DFT results

Within r2SCAN on HSE06 geometries, the nitrogen–nitrogen complex (N_O–N_O) in hafnium zirconate (Pc) (polar orthorhombic phase, Hf and Zr in alternate (001) planes, charge +1, spin 1/2, on the O site with 1 Hf and 2 Zr at a mean 2.11 Å and the O site with 1 Hf and 2 Zr at a mean 2.11 Å, about C1 symmetry, nucleus: O with 2 Hf at 2.13 to 2.25 Å and 2 Zr at 2.13 to 2.26 Å, 3.13 Å from the atom with the most spin) (remark: in a test radical the isotropic part was over 25% off the all-electron value) is found to have a Fermi contact hyperfine coupling a_iso of ¹⁷O of -4.68 MHz and an anisotropic part b of the ¹⁷O hyperfine interaction (A∥ = a_iso + 2b) of -1.80 MHz.

Within hybrid DFT (HSE06), the hydrogen–germanium complex (H_i–Ge_Y) in bixbyite yttrium sesquioxide (charge -1, spin 1/2, on the Y site with 6 O at a mean 2.28 Å, about C1 symmetry, nucleus: O with 3 Y at 2.19 to 2.21 Å, 3.01 Å from the atom with the most spin) (remark: this charge is never the stable one) is found to have a Fermi contact hyperfine coupling a_iso of ¹⁷O of -7.62 MHz, an anisotropic part b of the ¹⁷O hyperfine interaction (A∥ = a_iso + 2b) of -2.42 MHz, a CQ(¹⁷O) of -0.67 MHz, an electric field gradient asymmetry parameter of 0.81, a Voronoi atomic spin population ρ of 0.016 electrons and a site-projected net spin of s character (PAW sphere) of 0.001 electrons.

Within r2SCAN on HSE06 geometries, Ag on Hf's site in monoclinic HfO2 (P21/c) (charge +2, spin 1/2, about C1 symmetry, nucleus: O with 1 Ag at 2.10 Å and 3 Hf at 2.23 to 2.50 Å, 2.56 Å from the atom with the most spin) (remark: in a test radical the isotropic part was over 25% off the all-electron value) is found to have a Fermi contact hyperfine coupling a_iso of ¹⁷O of -15.5 MHz and an anisotropic part b of the ¹⁷O hyperfine interaction (A∥ = a_iso + 2b) of -11.3 MHz.

Carbon on the oxygen site in hexagonal lanthanum sesquioxide (P-3m1) (charge 0, spin 1, on the O site with 6 La at a mean 2.73 Å, about C2h symmetry, nucleus: O with 4 La at 2.34 to 2.44 Å, 5.08 Å from the atom with the most spin, mean of 2 alike) was studied in DD-PBE0 on HSE06 geometries, where its Fermi contact hyperfine coupling a_iso of ¹⁷O equals -1.29 MHz, its anisotropic part b of the ¹⁷O hyperfine interaction (A∥ = a_iso + 2b) equals -0.53 MHz, its CQ(¹⁷O) equals -0.51 MHz and its Voronoi atomic spin population ρ equals 0.005 electrons.

The chlorine–calcium complex (Cl_O–Ca_Zr) in baddeleyite (zirconium(IV) oxide) (charge -2, spin 1/2, on the O site with 3 Zr at a mean 2.09 Å, about C1 symmetry, nucleus: O with 4 Zr at 2.13 to 2.23 Å, 2.16 Å from the atom with the most spin) was studied in DD-PBE0 on HSE06 geometries, where its Fermi contact hyperfine coupling a_iso of ¹⁷O equals 0.27 MHz, its anisotropic part b of the ¹⁷O hyperfine interaction (A∥ = a_iso + 2b) equals -2.78 MHz, its CQ(¹⁷O) equals -1.00 MHz and its Voronoi atomic spin population ρ equals 0.038 electrons.

Within r2SCAN on HSE06 geometries, the vacancy–tin complex (V_Ga–Sn_Ga) in beta-gallium sesquioxide (C2/m) (charge 0, spin 1, on the Ga site with 4 O at a mean 1.84 Å and the Ga site with 4 O at a mean 1.84 Å, about C2h symmetry, nucleus: O with 2 Ga at 1.98 Å, with the most spin, mean of 2 alike) (remark: in a test radical the isotropic part was over 25% off the all-electron value) is found to have a Fermi contact hyperfine coupling a_iso of ¹⁷O of -51.2 MHz and an anisotropic part b of the ¹⁷O hyperfine interaction (A∥ = a_iso + 2b) of -66.0 MHz.

Lithium on the aluminum site in alpha-aluminum(III) oxide (charge -1, spin 1/2, about C1 symmetry, nucleus: O with 3 Al at 1.87 to 2.01 Å, with the most spin) was studied in hybrid DFT (HSE06), where its Fermi contact hyperfine coupling a_iso of ¹⁷O equals -51.9 MHz, its anisotropic part b of the ¹⁷O hyperfine interaction (A∥ = a_iso + 2b) equals -121 MHz, its CQ(¹⁷O) equals -12.9 MHz, its electric field gradient asymmetry parameter equals 0.21, its Voronoi atomic spin population ρ equals 0.776 electrons and its site-projected net spin of s character (PAW sphere) equals 0.012 electrons.

Within r2SCAN on HSE06 geometries, the hydrogen–nitrogen complex (H_i–N_O) in alpha-quartz germanium(IV) oxide (P3121) (charge +1, spin 1/2, about C1 symmetry, nucleus: O with 2 Ge at 1.73 to 1.75 Å, 2.77 Å from the atom with the most spin) (remark: in a test radical the isotropic part was over 25% off the all-electron value) is found to have a Fermi contact hyperfine coupling a_iso of ¹⁷O of -5.89 MHz and an anisotropic part b of the ¹⁷O hyperfine interaction (A∥ = a_iso + 2b) of -6.11 MHz.